{"formula": "Mn₂Pt₃S₆", "sg": "R3̄m, rhombohedral", "xc": "DFT-r2SCAN", "shear modulus [GPa]": 16, "tensile modulus [GPa]": 42}
{"formula": "Th₂BeSi", "sg": "R3m, rhombohedral", "case": "NM calculation", "xc": "DFT-r2SCAN", "computed Eg [eV]": 0.00}
{"formula": "Cu₂CoScO₅", "sg": "C2/m, monoclinic", "xc": "r2SCAN+U", "largest atom-resolved magnetic moment [μ_B]": 2.94, "μ0M [T]": 0.00, "energy of the lowest non-ferromagnetic order relative to the ferromagnetic state [meV per magnetic atom]": -4}
{"formula": "YScO₃", "sg": "Ibca, orthorhombic", "xc": "r2SCAN+rVV10", "enthalpy of formation [eV/atom]": -3.88}